Computed values

Calculations on Se-site P (P_Se) in BiSb3SeTe5 in Cm (substituted fraction x = 1/4) with revPBE+D3(BJ) yield a substitutional energy of 1.16 eV.